DFT results

Calculations on tetragonal DyPtCuGe2 (P4/nmm) with PBE yield a bulk modulus B_0 of 114 GPa.

Calculations on tetragonal LuV2Si2C (P4/mmm) with r2SCAN yield an E_form of -0.62 eV atom⁻¹.

Calculations on tetragonal BaRh2PbBi (I4mm) with r2SCAN yield a largest atomic magnetic moment of 0.29 μB, a magnetic polarization J of 0.06 T, a magnitude of the spin polarisation of the Fermi-level density of states of 31 % and a FM stabilisation energy against the most favourable competing order of 0.0 meV per magnetic atom.

Calculations on rhombohedral Ba4Lu2Ti2O11 (R32) with HSE06 yield a theoretical electronic band gap of 5.65 eV.

Calculations on Dy2SiTe (R-3m) with PBEsol yield a ρ of 7.66 g/cm³ and an electronic density of states at the Fermi level N(E_F) of 0.19 per eV per atom.

Calculations on cubic Eu2TiWO6 (Fm-3m) with r2SCAN yield a G-modulus of 92 GPa and a modulus of elasticity of 240 GPa.

Calculations on orthorhombic CsAgHgTe2 (Pnma) (no spin) with r2SCAN+rVV10 yield a theoretical electronic band gap of 0.29 eV.

Calculations on tetragonal Li2MgCdP2 (P-4m2) with r2SCAN yield an E_form of -0.74 eV atom⁻¹.